PET-OMAD-S (machine-learned potential) predicts that VS (vanadium monosulfide) (space group P-6m2) (remark: without LO-TO splitting) has a highest-frequency Γ mode without LO–TO splitting of 409 cm^-1.
PET-OMat-S (machine-learned potential) gives Ni6Zn2N (space group Fm-3m) a lowest Γ-point phonon frequency excluding acoustic modes (imaginary reported as negative) of 109.2 cm^-1.